Q: What does ωB97X-D3(BJ) give for gaseous TaH2 (name: tantalum dihydride) (remark: a ground state's spin is unsure)?
A: The Hirshfeld partial charge on tantalum is 0.34 e, the Hirshfeld net atomic charge on each hydrogen is -0.16 e, the Ta Hirshfeld spin population is 2.94 and the Hirshfeld atomic spin population of each H is 0.02.